Computed values

A sheet of ordered Sb2S0.5Se2.5 was studied in PBE, where its ionization energy equals 5.39 eV.
Co5Ge2Si3 in P4/mmm (+0.5% biaxial strain in the (001) plane) was studied in SevenNet-l3i5 (machine-learned potential), where its mean atomic volume equals 11.5 Å³ per atom.
Experimentally, In2O3 (bcc, Ia-3) has a density of 7.18 g/cm³. rhombohedral In2O3 in R3m, rhombohedral was studied in PBEsol, where its ρ_calc equals 6.852 g/cc, its average nearest-neighbor distance ⟨d_NN⟩ equals 2.126 Å, its lattice constant a equals 3.515 Å, its cell length c equals 18.87 Å and its average distance from the In site to its first coordination shell equals 2.179 Å.
A sheet of MoSTe (+1% uniaxial strain along a shortest lattice vector) was studied in HSE06@PBE (remark: doubtful), where its ionization energy equals 5.99 eV.
Within GFN1-xTB (tight binding), trigonal ordered Sn0.25Si0.75 in P3m1, trigonal is found to have a mean atomic volume of 24.1 Å³ per atom.
orthorhombic Ti2TaCo6Al3 in Pmm2, orthorhombic was studied in PBEsol, where its lattice constant a equals 3.353 Å, its cell parameter along the b axis equals 3.900 Å, its cell length c equals 11.37 Å, its ρ_calc equals 7.945 g/cc, its average nearest-neighbor distance ⟨d_NN⟩ equals 2.470 Å and its shortest Ta–neighbor distance in the first coordination shell equals 2.528 Å.
zinc-blende FeN in F-43m (+1.2% biaxial strain in the (001) plane) was studied in PBEsol (remark: without LO-TO splitting), where its highest-frequency Γ mode without LO–TO splitting equals 659 cm^-1.
L12 PdCu3 in Pm-3m (-3% biaxial strain in the (001) plane) was studied in PBEsol, where its N(E) within ~0.2 eV of E_F equals 0.355 states/eV per atom, its avg. Fermi velocity v_F equals 7.123 10⁵ m/s, its energy relative to the unstrained structure equals 14.39 meV/atom and its mean in-plane stress σ_∥ (positive = tensile) equals -6.673 GPa.
monoclinic Ag5AuSn2 in Pm, monoclinic was studied in PET-OMat-S (machine-learned potential), where its bulk elastic modulus equals 73 GPa.
tetragonal TaVC2 in P4/mmm, tetragonal was studied in optB88-vdW, where its calculated VBM–CBM gap equals 0.00 eV.
A sheet of FeI2 (+2% in-plane biaxial strain) was studied in PBEsol (remark: not the ground state), where its work function equals 4.92 eV.
hexagonal Ag2ScAlO4 in P-6m2, hexagonal was studied in PBE, where its electron effective mass m* equals 0.50 m_e.
TaPt3S6Se2 in P2/m (-2% biaxial strain in the (100) plane) was studied in PBE+D3(BJ) (remark: doubtful: the average over energy may be far from the value at the Fermi level itself, and can even change the other way), where its N(E) within ~0.4 eV of E_F equals 0.316 states/eV per atom.
Within r2SCAN, monoclinic Mg5Zn2O7 in C2/m, monoclinic is found to have a shortest O–neighbor distance in the first coordination shell of 2.091 Å and a d_max from O to its first coordination shell of 2.157 Å.
monoclinic Sr3Nb2S7 in C2/m, monoclinic (at 1 GPa) was studied in optB88-vdW (remark: doubtful), where its N(E) within ~0.4 eV of E_F equals 0.273 states/eV per atom.
Within PBEsol, orthorhombic PtNiAgCu5 in Pmm2, orthorhombic is found to have a N(E) within ~0.2 eV of E_F of 0.478 states/eV per atom.
Within PBE, rhombohedral ordered In1.5Al0.5O3 in R3, rhombohedral (strained +1.8% in shear between [1-100] and [0001]) is found to have an electron effective mass m* of 0.19 m_e.
Cr3Si-type Nb3Sb (uniaxial strain ε = +2% along [110]) was studied in PBE (remark: doubtful), where its N(E) within ~0.2 eV of E_F equals 0.499 states/eV per atom.
Within MACE-MPA-0 (machine-learned potential), monoclinic ordered Sn0.5Si2Ge1.5C in Cm, monoclinic is found to have a mean atomic volume of 17.8 Å³ per atom.
When CdTe (zincblende, F-43m) is measured, the band gap is 1.49 eV (298 K, direct). Within r2SCAN0, cinnabar-type CdTe in P3121 (remark: doubtful: the step to a band edge, which was taken from another method's bands, may not hold here) is found to have a calculated E_g (direct) of 1.812 eV.
Within non-SCC DFTB (tight binding), w-BN is found to have an electron effective mass m* of 0.73 m_e.
As measured, unstrained GaInO3 (β-Ga2O3 type, C2/m) has a band gap of 3.3 eV (approximate). GaInO3 in R3c (+1.5% biaxial strain in the (0001) plane) was studied in HSE06@PBE, where its calculated E_g (direct) equals 2.832 eV.
monoclinic CoNiAl2 in P21, monoclinic was studied in r2SCAN, where its lattice constant a equals 4.565 Å, its cell parameter along the b axis equals 4.559 Å, its cell length c equals 4.572 Å, its ρ_calc equals 5.989 g/cc, its average nearest-neighbor distance ⟨d_NN⟩ equals 2.375 Å and its β angle of the conventional unit cell equals 90.31 degrees.
Within revTPSS, a sheet of InSbS3 is found to have an electron affinity (EA) of 4.51 eV.